{"compound": "cubic LaB₆(111) covered by cubic HfRu(111)", "method": "r2SCAN+rVV10", "ideal work of separation [J/m2]": 3.02, "shortest distance across the interface [angstrom]": 2.11, "ΔΦ (HfRu relative to LaB₆) [eV]": 0.27}